First-principles data

* Y2AgS in R-3m, (10-17) surface: r2SCAN surface energy 0.97 J/m²
* monoclinic Ga7BSe20 in Cm, (10-1) surface: r2SCAN+rVV10 surface energy 0.15 J/m²